| crystal | symmetry | method | result | experimental value |
|---|---|---|---|---|
| theta-TaN | P-6m2 | r²SCAN | density 15.03 g/cm³; cohesive energy 7.71 eV/atom; states at Fermi level 0.027 per eV per atom | TaN (hexagonal): density = 14.34 g/cm³ (X-ray); TaN (hexagonal, P-62m): cohesive energy = 7.8 eV per atom (atomization enthalpy at 298 K, thermochemical cycle) |
| NbB4 | P63/mmc | PBEsol | density 5.23 g/cm³; energy above competing phases 246 meV/atom; states at Fermi level 0.29 per eV per atom | - |